Simulation summary

r2SCAN on HSE06 geometries gives B on N's site next to B on N's site in h-BN in P63/mmc (at the measured lattice, charge +1, spin 1/2, about Cs symmetry, nucleus: B with 4 B at 1.56 to 1.81 Å, part of the defect and with the most spin, mean of 2 alike) (remark: in a test radical the isotropic part was over 25% off the all-electron value) an isotropic ¹¹B hyperfine coupling a of 25.1 MHz and an axial ¹¹B hyperfine coupling b (A∥ = a + 2b) of 13.9 MHz.